GGA-PBE gives In2AlGaZn2O8 in R3m an enthalpy of formation of -1.82 eV/atom. optB86b-vdW predicts that ZrGeSb in P4/nmm (remark: doubtful: it includes the strain energy of another functional's geometry) has an enthalpy of formation of -0.64 eV/atom. GGA-PBE predicts that Cu3Au-type Ni3Mn (remark: doubtful: it includes the strain energy of another functional's geometry) has an enthalpy of formation of -0.10 eV/atom. DFT-LDA gives Fe3NiB2 in Fmm2 an enthalpy of formation of -0.37 eV/atom. r²SCAN+D3(BJ)-ATM gives GeSnO4 in P2_1/c (remark: doubtful: it includes the strain energy of another functional's geometry) an enthalpy of formation of -1.84 eV/atom. r²SCAN predicts that Ti2ZrHfO8 in Pmmm has an enthalpy of formation of -3.53 eV/atom. r²SCAN predicts that InAlSc6N8 in P2 has an enthalpy of formation of -1.77 eV/atom. revTPSS gives PbSr3Li4N4 in I-42m (remark: doubtful: it includes the strain energy of another functional's geometry) an enthalpy of formation of -0.36 eV/atom. GGA-PBE predicts that CuNi5 in Cm has an enthalpy of formation of 0.04 eV/atom. SevenNet-0 (machine-learned potential) gives SnMg2SiN4 in Pc an enthalpy of formation of -0.80 eV/atom. DFT-LDA predicts that Al2CuNi in P4/mmm has an enthalpy of formation of -0.48 eV/atom. revPBE+D3 predicts that MgCdZn2O4 in Pm has an enthalpy of formation of -1.64 eV/atom.